OH-terminated α-cristobalite SiO2(101) bearing 4.9 single Si–OH groups per square nanometer, C atom (in C6H15HfO3; bonded to 3 H and C; one of 4 alike) of the adsorbed product of the step O-Hf(OiPr)3* + H2O → O-Hf(OH)(OiPr)2* + iPrOH (earlier: Hf(OiPr)4 monomer binds at O-H and loses OiPr as iPrOH), θ = 0.61 nm⁻² by PBEsol ΔSCF on r2SCAN+rVV10 geometries (remark: its lab check passed, but had no case like this; the product may have lower forms) -> C 1s core-level binding energy (CLBE, from the surface's pre-adsorption vacuum level, aligned to one measured peak) 290.02 eV
bare W(110) slab, C atom (bonded to H and 2 C, and to 2 W of the surface; C-C 1.48 to 1.52 Å, C-surface W 2.29 to 2.49 Å) of intact adsorbed RuCp2, θ = 0.88 nm⁻² by RPBE ΔSCF on r2SCAN+rVV10 geometries (remark: its lab check passed, but had no case like this; partly dissociated, with a bond stretched by over 18%) -> binding energy of the C 1s photoemission line (zero at the Fermi level, calibrated using one measured line) 284.91 eV
Si-terminated bare CoSi2(111) surface (outermost trilayer Si-Co-Si), C atom (bonded to H, C and S, and to Si of the surface; one of 2 alike) of intact adsorbed thiophene, θ = 0.91 nm⁻² by PBEsol ΔSCF on r2SCAN+rVV10 geometries (remark: its lab check passed, but had no case like this) -> binding energy of the C 1s photoemission line (zero at the Fermi level, calibrated using one measured line) 284.64 eV
NH2- and NH-covered beta-phase Si3N4(0001) (6.0 and 6.0 per nm², respectively), C atom (in C4H10Al; bonded to 3 H and C; one of 2 alike) of the adsorbed product of the step N-H* + AlEt3 → N-AlEt2* + C2H6, θ = 0.67 nm⁻² by PBEsol ΔSCF on r2SCAN+rVV10 geometries (remark: its lab check passed, but had no case like this; the product may have lower forms) -> C 1s core-level binding energy (CLBE, from the surface's pre-adsorption vacuum level, aligned to one measured peak) 288.61 eV
gaseous ethylmethylamine (HNEtMe), C atom (bonded to 3 H and C), free gas-phase molecule by PBEsol ΔSCF on r2SCAN+rVV10 geometries -> C 1s XPS binding energy on the vacuum scale with single-line experimental calibration 290.62 eV, C 1s binding energy shift relative to C bonded to 4 H in gas-phase CH4 -0.22 eV
gaseous (ethyldimethylamine)trihydridoaluminium (AlH3(NEtMe2)), C atom (bonded to 3 H and N; one of 2 alike), free gas-phase molecule by RPBE ΔSCF on r2SCAN+rVV10 geometries (remark: its lab check passed, but lacked some of these elements) -> C 1s XPS binding energy on the vacuum scale with single-line experimental calibration 291.89 eV, C 1s binding energy shift relative to C bonded to 4 H in gas-phase CH4 1.05 eV
hydroxylated monoclinic HfO2 (-111) facet with 2.3 terminal OH and 2.3 μ-OH groups per nm², C atom (in C5HF6O2; bonded to O and 2 C; one of 2 alike) of reacted hexafluoroacetylacetone (enol) (split into C5HF6O2 (on Hf) and H (on O)), θ = 0.76 nm⁻² by PBEsol ΔSCF on r2SCAN+rVV10 geometries (remark: its lab check passed, but had no case like this; other products may be lower; less sure, as electrons probably drifted into a level that the hole pulls down) -> C 1s core-level binding energy (CLBE, from the surface's pre-adsorption vacuum level, aligned to one measured peak) 292.67 eV
clean MgO(100) surface, C atom (bonded to 3 H and C; one of 2 alike) of intact adsorbed ZnEt2, θ = 0.71 nm⁻² by r2SCAN ΔSCF on r2SCAN+rVV10 geometries (remark: its lab check passed, but had no case like this) -> C 1s core-level binding energy (CLBE, from the surface's pre-adsorption vacuum level, aligned to one measured peak) 289.03 eV
clean TiN(100) surface, C atom (in C6H18HfN3; bonded to 3 H and N; one of 6 alike) of the adsorbed product of the step Hf(NMe2)4 → Hf(NMe2)3* + NMe2*, θ = 0.86 nm⁻² by PBEsol ΔSCF on r2SCAN+rVV10 geometries (remark: its lab check passed, but had no case like this; the program warned about the relaxation's electronic state; the product may have lower forms; the hole is probably overscreened in this small cell) -> binding energy of the C 1s photoemission line (zero at the Fermi level, calibrated using one measured line) 286.50 eV
bare Mo(110) slab, C atom (bonded to 3 H and N, and to Mo of the surface) of intact adsorbed Ta(NMe2)5, θ = 0.89 nm⁻² by r2SCAN ΔSCF on r2SCAN+rVV10 geometries (remark: its lab check passed, but had no case like this; partly dissociated, with a bond stretched by over 18%; at best metastable, as a reacted form is lower) -> binding energy of the C 1s photoemission line (zero at the Fermi level, calibrated using one measured line) 285.41 eV
bare Rh(111) slab, C atom (bonded to 3 H and C) of intact adsorbed EtSH, θ = 1.01 nm⁻² by r2SCAN ΔSCF on r2SCAN+rVV10 geometries (remark: its lab check passed, but had no case like this; at best metastable, as a reacted form is lower; the hole is probably overscreened in this small cell) -> binding energy of the C 1s photoemission line (zero at the Fermi level, calibrated using one measured line) 285.12 eV
bare NiSi(010), in the setting Pnma, whose b is the shortest axis, C atom (bonded to 2 H, N and C; one of 2 alike) of intact adsorbed HNEt2, coverage 0.89 per nm² by r2SCAN ΔSCF on r2SCAN+rVV10 geometries (remark: its lab check passed, but had no case like this; the thin slab distorts; the surface is metastable, as it has a lower form) -> binding energy of the C 1s photoemission line (zero at the Fermi level, calibrated using one measured line) 286.30 eV
bare Si(100), with buckled dimers (p(2×2)), C atom (bonded to 3 H and O) of intact adsorbed SiMe3(OMe), coverage 0.85 per nm² by PBEsol ΔSCF on r2SCAN+rVV10 geometries (remark: its lab check passed, but had no case like this; at best metastable, as a reacted form is lower; less sure, as electrons probably drifted into a level that the hole pulls down) -> C 1s core-level binding energy (CLBE, from the surface's pre-adsorption vacuum level, aligned to one measured peak) 291.78 eV
clean AlN(10-10) surface, C atom (in CH3; bonded to 3 H, and to Al of the surface) of reacted AlMe2Cl (split into CH3AlCl (on Al and N) and CH3 (on Al)), θ = 1.08 nm⁻² by r2SCAN ΔSCF on r2SCAN+rVV10 geometries (remark: its lab check passed, but had no case like this; other products may be lower) -> C 1s core-level binding energy (CLBE, from the surface's pre-adsorption vacuum level, aligned to one measured peak) 287.48 eV
Ru(0001)-p(2×2)-O (θ = 1/4, hcp sites), C atom (bonded to 3 H and C; one of 4 alike) of intact adsorbed SiH3(NiPr2), θ = 0.99 nm⁻² by r2SCAN ΔSCF on r2SCAN+rVV10 geometries (remark: its lab check passed, but had no case like this; at best metastable, as a reacted form is lower; the hole is probably overscreened in this small cell) -> binding energy of the C 1s photoemission line (zero at the Fermi level, calibrated using one measured line) 284.35 eV
α-Al2O3 (0001) (hydroxylated, bridging OH: 15.3 nm⁻²), C atom (in C3H7AlO; bonded to 3 H and C; one of 2 alike) of the adsorbed product of the step O-H* + O-AlMe(OiPr)* → (O)2Al(OiPr)* + CH4 (earlier: AlMe2(OiPr) monomer binds at O-H and loses Me as CH4), θ = 0.73 nm⁻² by HSE06 ΔSCF on r2SCAN+rVV10 geometries (remark: its lab check passed, but had no case like this; the product may have lower forms) -> C 1s core-level binding energy (CLBE, from the surface's pre-adsorption vacuum level, aligned to one measured peak) 289.20 eV
clean amorphous InGaZnO4, C atom (bonded to H, O and 2 C) of intact adsorbed AlMe2(OiPr), θ = 0.86 nm⁻² by PBEsol ΔSCF on r2SCAN+rVV10 geometries (remark: its lab check passed, but had no case like this; one small patch, and a learned potential made the glass) -> C 1s core-level binding energy (CLBE, from the surface's pre-adsorption vacuum level, aligned to one measured peak) 291.97 eV
bare Ir(111) slab, C atom (bonded to 3 H and Si; one of 3 alike) of intact adsorbed SiMe3(NMe2), θ = 0.98 nm⁻² by RPBE ΔSCF on r2SCAN+rVV10 geometries (remark: its lab check passed, but had no case like this) -> binding energy of the C 1s photoemission line (zero at the Fermi level, calibrated using one measured line) 283.81 eV
gaseous triisopropoxyborane (B(OiPr)3), C atom (bonded to 3 H and C; one of 6 alike), free gas-phase molecule by r2SCAN ΔSCF on r2SCAN+rVV10 geometries -> C 1s XPS binding energy on the vacuum scale with single-line experimental calibration 290.30 eV, C 1s binding energy shift relative to C bonded to 4 H in gas-phase CH4 -0.54 eV, initial-state component of the C 1s binding energy shift with respect to C coordinated by 4 H atoms in gaseous CH4 0.15 eV, final-state contribution to the C 1s core-level shift relative to C bonded to 4 H in gas-phase CH4 -0.69 eV
gaseous tricarbonyl(methylcyclopentadienyl)manganese (Mn(MeCp)(CO)3), C atom (bonded to H, 2 C and Mn; C-C 1.42 to 1.43 Å, C-Mn 2.14 Å; one of 2 alike), free gas-phase molecule by HSE06 ΔSCF on r2SCAN+rVV10 geometries (remark: its lab check passed, but lacked some of these elements) -> C 1s XPS binding energy on the vacuum scale with single-line experimental calibration 290.70 eV, C 1s binding energy shift relative to C bonded to 4 H in gas-phase CH4 -0.14 eV